Calculated properties

crystal & space group & system & method & remark & result \\
\hline
Ca2ScNbO6 & P21/c & electrons & r2SCAN with spin–orbit coupling & - & Seebeck coefficient at 900 K (doping 1e+18 per cm³) -781 μV/K; Seebeck coefficient at 900 K (doping 1e+19 per cm³) -583 μV/K; Seebeck coefficient at 900 K (doping 1e+20 per cm³) -386 μV/K; Seebeck coefficient at 900 K (doping 1e+21 per cm³) -199 μV/K \\
ordered CuGa0.5Al0.5Se2 & I-4 & electrons & HSE06 with spin–orbit coupling & - & highest power factor over relaxation time (300 K) 1.5 ×10¹⁰ W/(m K² s); highest power factor over relaxation time (600 K) 4.7 ×10¹⁰ W/(m K² s); highest power factor over relaxation time (900 K) 12 ×10¹⁰ W/(m K² s) \\
BaI2·2H2O & C2/c & - & r²SCAN & - & strongest infrared line 3560 cm-1; strongest infrared line's intensity 1917 km/mol; total infrared intensity 6185 km/mol; highest polar longitudinal frequency 3584 cm-1 \\
F6GeSn & Fm-3m & - & r²SCAN & has imaginary modes & electronic permittivity 2.33; refractive index 1.53; birefringence 0.000; reflectance below the gap 0.043; electronic polarisability 10.8 Å³ per formula unit; highest polar longitudinal frequency 640 cm-1 \\